Simulation summary

* tetragonal perovskite TiBaO₃, Rh_Ba: DD-RSH-CAM (remark: the perfect host is probably unstable at 0 K) shortest Rh–O bond length, q = 0 1.98 Å, distance of the Rh atom from the lattice site, charge 0 1.42 Å, shortest Rh–O bond length, q = -1 2.06 Å, distance of the Rh atom from the lattice site, charge -1 1.67 Å
* ordered Hf₀.₅Zr₀.₅O₂ (space group #65), Rh_Hf: DD-RSH-CAM shortest Rh–O bond length, q = -3 2.25 Å, distance of the Rh atom from the lattice site, charge -3 0.00 Å, shortest Rh–O bond length, q = -5 1.97 Å, distance of the Rh atom from the lattice site, charge -5 1.30 Å